Crystal, Symmetry, System, Theory, Result
Ba4In2Te2Se5, P4/mbm, -, r2SCAN+rVV10, highest mode slope 5.1 cm-1/GPa; highest mode Gruneisen parameter 0.71; least Gruneisen parameter of modes from 50 cm-1 0.1; bulk modulus 34 GPa
ThWO4(TeO3), P21/c, for T = 600 K, DFT (r2SCAN), median free path (heat carriers) 2.1 nm; median speed (heat carriers) 1.8 km/s; median lifetime (heat carriers) 1.7 ps